Simulation summary

formula, space group, method, volume [Å³ per atom]
Ta4Te5S3, Cm, rVV10, 25
PdTi2ZrSi4, Pm, PET-OMAD-S (machine-learned potential), 15